two-atom system of uncharged Mo and Ir in free space, lowest state found, head-on (180° c.m. scattering), c.m. energies; scalar-relativistic MP2 (remark: not checked against measurements; lacks spin-orbit coupling, which matters here); distance of closest approach (at 30 eV): 1.373 Å; distance of closest approach (at 100 eV): 1.163 Å
two-atom system of uncharged Tc and Os in free space, lowest state found, head-on (180° c.m. scattering), c.m. energies; scalar-relativistic Hartree-Fock (remark: not checked against measurements); distance of closest approach (at 300 eV): 0.951 Å; distance of closest approach (at 1000 eV): 0.723 Å; distance of closest approach (at 3000 eV): 0.531 Å